When tetrakis(dimethylamido)hafnium adsorbed on a full inhibitor layer of benzotriazole (bound by benzotriazole + OH* → C6H4N3* + H2O; 4.2 per nm²) on a-HfO2 slab with 6.7 surface OH per nm² (1.19 nm² cell, gas at 10 Pa) is calculated with transition-state theory on rev-vdW-DF2//r²SCAN+rVV10 (remark: not checked against measurements; one patch of a glass that a learned potential made; with estimated vibrations), the lg θeq for molecular adsorption at 250 °C, with no reactions considered is -9.1.